Computed values

Within r2SCAN molecular dynamics, one impact of a neutral 50 eV Ar atom on initially clean buckled-dimer Si(100)-p(2×2) with 10.2 Cl atoms added per nm² (perpendicular incidence, impact site 0.1 Å from the centre of the largest hollow among the top atoms, path missing Cl (1.1 Å below the top) by 0.29 Å and Si (3.0 Å below the top) by 0.60 Å, slab temperature 0 K) (remark: the slab is thin for this impact; one trajectory, not a mean) is found to have a greatest depth of the Ar (below the host's highest atom, negative above it) of 0.48 Å.